formula, space group, case, functional, elastic strain energy [meV per atom], tension-positive uniaxial stress [GPa]
FeMnNi₆, No. 123, [001] axis strained uniaxially by +3.6%, MEAM (force field), 6.290, 5.061
cadmoselite (cadmium(II) selenide), -, [0001] axis strained uniaxially by +0.5%, LDA, 0.117, 0.324